First-principles data

Pd at the (11-21)[1-100] symmetric tilt grain boundary in hcp Ru, substituting for Ru 1.9 Å from the boundary plane, one solute atom per 0.84 nm²; DFT (r2SCAN) (remark: this method missed its lab check); impurity segregation energy with respect to the substitutional position in bulk Ru (negative = attractive) -0.15 eV